First-principles data

Crystal  Space group  Theory  E_g^dir − E_g (DD-r2SCANH) [eV]
CsLuCdTe3  Cmcm  DD-r2SCANH with spin-orbit coupling  0.08
KCd(CO3)F  P-6c2  DD-r2SCANH with spin-orbit coupling  0.00
CdSb-type zinc monoarsenide  -  DD-r2SCANH with spin-orbit coupling  0.44
BaP2  P2_1/c  DD-r2SCANH with spin-orbit coupling  0.00
BaZn(CN2)2  Pbca  DD-r2SCANH with spin-orbit coupling  0.11
MgSiSbP  I2_12_12_1  DD-r2SCANH with spin-orbit coupling  0.00
ZrTiS6  Pm  DD-r2SCANH with spin-orbit coupling  0.02
indium vanadate-I  -  DD-r2SCANH with spin-orbit coupling  0.12
strontium cerate  R-3  DD-r2SCANH with spin-orbit coupling  0.02
CdZn4S5  P6_3mc  DD-r2SCANH with spin-orbit coupling  0.00
monoclinic GaTe  C2/m  DD-r2SCANH with spin-orbit coupling  0.03
Sn6SiO8  F-43m  DD-r2SCANH with spin-orbit coupling  0.34
(C6H13N2)(H2AsO4)·H2O  P-1  DD-r2SCANH with spin-orbit coupling  0.02
Pb2HfTiO6  I4mm  DD-r2SCANH with spin-orbit coupling  0.47
Bi2TiO5  Pnma  DD-r2SCANH with spin-orbit coupling  0.28
K2Ag2GeS4  Fddd  DD-r2SCANH with spin-orbit coupling  0.00